Simulation summary

Q: What does DFT-r2SCAN give for AgCd₃ [Pmmn]?
A: The spin polarization of the current (negative for minority spin) is 0.00 %, the smallest principal plasma frequency is 7.83 eV, the highest Drude plasma frequency along any direction is 8.28 eV, the resistivity–MFP product is 11.3 10⁻¹⁶ Ω m², the resistivity times electron mean free path along the axis where the product is smallest is 11.0 10⁻¹⁶ Ω m² and the worst-axis ρλ product is 11.8 10⁻¹⁶ Ω m².

Task: estimate the DFT-r2SCAN result for AgZn3 [Pm-3m].
Answer: spin polarization of the current (negative for minority spin) 0.00 %, smallest principal plasma frequency 9.41 eV, highest Drude plasma frequency along any direction 9.41 eV, resistivity–MFP product 8.4 10⁻¹⁶ Ω m², resistivity times electron mean free path along the axis where the product is smallest 8.4 10⁻¹⁶ Ω m² and worst-axis ρλ product 8.4 10⁻¹⁶ Ω m²

Task: estimate the r²SCAN+rVV10 result for Lu₂PSe [R3̄m].
Answer: spin polarization of the current (negative for minority spin) 0.00 %, rms electron velocity at the Fermi level 8.09 10⁵ m/s, smallest principal plasma frequency 4.13 eV, resistivity–MFP product 17.2 10⁻¹⁶ Ω m², resistivity times electron mean free path along the axis where the product is smallest 15.1 10⁻¹⁶ Ω m² and worst-axis ρλ product 23.6 10⁻¹⁶ Ω m²

Q: What does DFT-r2SCAN give for AlB2-type B₂Ta [P6/mmm]?
A: The spin polarization of the current (negative for minority spin) is 0.00 %, the smallest principal plasma frequency is 9.35 eV, the highest Drude plasma frequency along any direction is 9.64 eV, the resistivity–MFP product is 5.8 10⁻¹⁶ Ω m², the resistivity times electron mean free path along the axis where the product is smallest is 5.6 10⁻¹⁶ Ω m² and the worst-axis ρλ product is 5.9 10⁻¹⁶ Ω m².

Task: estimate the r²SCAN+rVV10 result for NbTe₃ [Cmcm].
Answer: spin polarization of the current (negative for minority spin) 0.00 %, rms electron velocity at the Fermi level 4.92 10⁵ m/s, smallest principal plasma frequency 1.50 eV, resistivity–MFP product 25.6 10⁻¹⁶ Ω m², resistivity times electron mean free path along the axis where the product is smallest 13.3 10⁻¹⁶ Ω m² and worst-axis ρλ product 98.6 10⁻¹⁶ Ω m²

Task: estimate the DFT-r2SCAN result for Zn3AsS2 [Imm2].
Answer: spin polarization of the current (negative for minority spin) 0.00 %, smallest principal plasma frequency 1.81 eV, highest Drude plasma frequency along any direction 3.73 eV, resistivity–MFP product 33.1 10⁻¹⁶ Ω m², resistivity times electron mean free path along the axis where the product is smallest 21.3 10⁻¹⁶ Ω m² and worst-axis ρλ product 53.7 10⁻¹⁶ Ω m²

Task: estimate the DFT-r2SCAN result for tetragonal ReSi₂.
Answer: spin polarization of the current (negative for minority spin) 0.00 %, smallest principal plasma frequency 5.37 eV, highest Drude plasma frequency along any direction 8.18 eV, resistivity–MFP product 9.0 10⁻¹⁶ Ω m², resistivity times electron mean free path along the axis where the product is smallest 6.1 10⁻¹⁶ Ω m² and worst-axis ρλ product 11.7 10⁻¹⁶ Ω m²

Q: What does DFT-r2SCAN give for S₄Sc₃ [Cmmm]?
A: The spin polarization of the current (negative for minority spin) is 0.00 %, the smallest principal plasma frequency is 3.27 eV, the highest Drude plasma frequency along any direction is 3.95 eV, the resistivity–MFP product is 23.3 10⁻¹⁶ Ω m², the resistivity times electron mean free path along the axis where the product is smallest is 21.3 10⁻¹⁶ Ω m² and the worst-axis ρλ product is 27.4 10⁻¹⁶ Ω m².

Task: estimate the DFT-r2SCAN result for Au₅InSi [P4/mmm].
Answer: spin polarization of the current (negative for minority spin) 0.00 %, smallest principal plasma frequency 7.17 eV, highest Drude plasma frequency along any direction 7.75 eV, resistivity–MFP product 10.2 10⁻¹⁶ Ω m², resistivity times electron mean free path along the axis where the product is smallest 9.7 10⁻¹⁶ Ω m² and worst-axis ρλ product 11.3 10⁻¹⁶ Ω m²

Task: estimate the r²SCAN+rVV10 result for ScIn4S7 [C2/m].
Answer: spin polarization of the current (negative for minority spin) 0.00 %, rms electron velocity at the Fermi level 3.39 10⁵ m/s, smallest principal plasma frequency 0.97 eV, resistivity–MFP product 49.3 10⁻¹⁶ Ω m², resistivity times electron mean free path along the axis where the product is smallest 30.7 10⁻¹⁶ Ω m² and worst-axis ρλ product 147.1 10⁻¹⁶ Ω m²

Q: What does DFT-r2SCAN give for 3R-S₂Ta?
A: The spin polarization of the current (negative for minority spin) is 0.00 %, the smallest principal plasma frequency is 0.56 eV, the highest Drude plasma frequency along any direction is 3.64 eV, the resistivity–MFP product is 16.8 10⁻¹⁶ Ω m², the resistivity times electron mean free path along the axis where the product is smallest is 11.4 10⁻¹⁶ Ω m² and the worst-axis ρλ product is 413.4 10⁻¹⁶ Ω m².

Task: estimate the DFT-r2SCAN result for Au₄Cd₃Zn [Pmma].
Answer: spin polarization of the current (negative for minority spin) 0.00 %, smallest principal plasma frequency 7.36 eV, highest Drude plasma frequency along any direction 8.47 eV, resistivity–MFP product 10.6 10⁻¹⁶ Ω m², resistivity times electron mean free path along the axis where the product is smallest 9.6 10⁻¹⁶ Ω m² and worst-axis ρλ product 12.3 10⁻¹⁶ Ω m²

Q: What does r²SCAN+rVV10 give for BaMo₃Te₃ [P6₃/m]?
A: The spin polarization of the current (negative for minority spin) is 0.00 %, the rms electron velocity at the Fermi level is 3.40 10⁵ m/s, the smallest principal plasma frequency is 0.79 eV, the resistivity–MFP product is 37.5 10⁻¹⁶ Ω m², the resistivity times electron mean free path along the axis where the product is smallest is 15.9 10⁻¹⁶ Ω m² and the worst-axis ρλ product is 116.8 10⁻¹⁶ Ω m².

Task: estimate the DFT-r2SCAN result for Sc2CF [P4/mmm].
Answer: spin polarization of the current (negative for minority spin) 0.00 %, smallest principal plasma frequency 4.20 eV, highest Drude plasma frequency along any direction 4.64 eV, resistivity–MFP product 13.2 10⁻¹⁶ Ω m², resistivity times electron mean free path along the axis where the product is smallest 13.0 10⁻¹⁶ Ω m² and worst-axis ρλ product 13.4 10⁻¹⁶ Ω m²

Task: estimate the DFT-r2SCAN result for TaW [Fd3̄m].
Answer: spin polarization of the current (negative for minority spin) 0.00 %, smallest principal plasma frequency 7.86 eV, highest Drude plasma frequency along any direction 7.86 eV, resistivity–MFP product 6.4 10⁻¹⁶ Ω m², resistivity times electron mean free path along the axis where the product is smallest 6.4 10⁻¹⁶ Ω m² and worst-axis ρλ product 6.4 10⁻¹⁶ Ω m²

Q: What does DFT-r2SCAN give for AgAl3 [Pm-3m]?
A: The spin polarization of the current (negative for minority spin) is 0.00 %, the smallest principal plasma frequency is 10.51 eV, the highest Drude plasma frequency along any direction is 10.51 eV, the resistivity–MFP product is 6.8 10⁻¹⁶ Ω m², the resistivity times electron mean free path along the axis where the product is smallest is 6.8 10⁻¹⁶ Ω m² and the worst-axis ρλ product is 6.8 10⁻¹⁶ Ω m².

Q: What does r²SCAN+rVV10 give for CuPt₂Sn₂ [P3̄m1]?
A: The spin polarization of the current (negative for minority spin) is 0.00 %, the rms electron velocity at the Fermi level is 8.73 10⁵ m/s, the smallest principal plasma frequency is 4.29 eV, the resistivity–MFP product is 17.2 10⁻¹⁶ Ω m², the resistivity times electron mean free path along the axis where the product is smallest is 15.0 10⁻¹⁶ Ω m² and the worst-axis ρλ product is 24.3 10⁻¹⁶ Ω m².

Q: What does DFT-r2SCAN give for BiGe₃O₈ [Immm]?
A: The spin polarization of the current (negative for minority spin) is 0.00 %, the smallest principal plasma frequency is 1.09 eV, the highest Drude plasma frequency along any direction is 3.59 eV, the resistivity–MFP product is 32.9 10⁻¹⁶ Ω m², the resistivity times electron mean free path along the axis where the product is smallest is 15.9 10⁻¹⁶ Ω m² and the worst-axis ρλ product is 147.3 10⁻¹⁶ Ω m².

Task: estimate the DFT-r2SCAN result for Ag₃Sn₄ [R3̄m].
Answer: spin polarization of the current (negative for minority spin) 0.00 %, smallest principal plasma frequency 6.78 eV, highest Drude plasma frequency along any direction 7.20 eV, resistivity–MFP product 11.3 10⁻¹⁶ Ω m², resistivity times electron mean free path along the axis where the product is smallest 10.8 10⁻¹⁶ Ω m² and worst-axis ρλ product 12.3 10⁻¹⁶ Ω m²

Q: What does DFT-r2SCAN give for Ba2HfNbO6 [Fm-3m]?
A: The spin polarization of the current (negative for minority spin) is 0.00 %, the smallest principal plasma frequency is 2.78 eV, the highest Drude plasma frequency along any direction is 2.78 eV, the resistivity–MFP product is 27.5 10⁻¹⁶ Ω m², the resistivity times electron mean free path along the axis where the product is smallest is 27.5 10⁻¹⁶ Ω m² and the worst-axis ρλ product is 27.5 10⁻¹⁶ Ω m².

Task: estimate the DFT-r2SCAN result for Al2Si [P63/mmc].
Answer: spin polarization of the current (negative for minority spin) 0.00 %, smallest principal plasma frequency 10.10 eV, highest Drude plasma frequency along any direction 10.30 eV, resistivity–MFP product 6.6 10⁻¹⁶ Ω m², resistivity times electron mean free path along the axis where the product is smallest 6.6 10⁻¹⁶ Ω m² and worst-axis ρλ product 6.6 10⁻¹⁶ Ω m²

Q: What does DFT-r2SCAN give for LiCu12Al16 [I-43m]?
A: The spin polarization of the current (negative for minority spin) is 0.00 %, the smallest principal plasma frequency is 4.78 eV, the highest Drude plasma frequency along any direction is 4.78 eV, the resistivity–MFP product is 15.6 10⁻¹⁶ Ω m², the resistivity times electron mean free path along the axis where the product is smallest is 15.6 10⁻¹⁶ Ω m² and the worst-axis ρλ product is 15.6 10⁻¹⁶ Ω m².

Q: What does r²SCAN+rVV10 give for Sb₂Sn [P4/mmm]?
A: The spin polarization of the current (negative for minority spin) is 0.00 %, the rms electron velocity at the Fermi level is 15.03 10⁵ m/s, the smallest principal plasma frequency is 9.53 eV, the resistivity–MFP product is 8.0 10⁻¹⁶ Ω m², the resistivity times electron mean free path along the axis where the product is smallest is 7.8 10⁻¹⁶ Ω m² and the worst-axis ρλ product is 8.4 10⁻¹⁶ Ω m².

Task: estimate the DFT-r2SCAN result for Pr5OsTl2 [Pbam].
Answer: spin polarization of the current (negative for minority spin) 0.00 %, smallest principal plasma frequency 2.16 eV, highest Drude plasma frequency along any direction 2.43 eV, resistivity–MFP product 27.2 10⁻¹⁶ Ω m², resistivity times electron mean free path along the axis where the product is smallest 24.4 10⁻¹⁶ Ω m² and worst-axis ρλ product 32.8 10⁻¹⁶ Ω m²